r2SCAN gives monoclinic Al$_4$Ti$_2$Zr$_3$ (#12) a mean spins with what they induce (Ti) of 0.97 μB.

r2SCAN gives tetragonal Co$_3$Mn (#123) a nearest neighbours (Co–Co) of 2.46 Å and a nearest neighbours (Mn–Co) of 2.46 Å.

r2SCAN gives hexagonal BaCeN$_2$ (#194) a hole mass (in the ab plane) of 0.98 m_e and a hole mass (along c) of 0.92 m_e.

r²SCAN+rVV10 gives orthorhombic Br$_4$I$_2$PuTl$_2$ (#71) an electron density of states mass of 8.6 m_e, an effective density of conduction states at 300 K of 6.3e+20 per cm³, a distance to the next conduction band of its spin of 0.14 eV, a hole mass of 3.9 m_e, a hole density of states mass of 3.7 m_e and an effective density of valence states at 300 K of 1.8e+20 per cm³.